Simulation summary

amorphous InGaZnO4 of low density (5.53 g/cm³), 24 Ga atoms, defect-free, quenched sample 8 by HSE06 on r2SCAN geometries (remark: such values missed their lab check; a learned potential made the glass) => mean size of the quadrupole coupling C_Q of ⁷¹Ga (over all) 16.8 MHz, mean size of the quadrupole coupling C_Q of ⁷¹Ga (over the 20 bonded to 4 O) 16.6 MHz, mean size of the quadrupole coupling C_Q of ⁷¹Ga (over the 4 bonded to 5 O) 17.7 MHz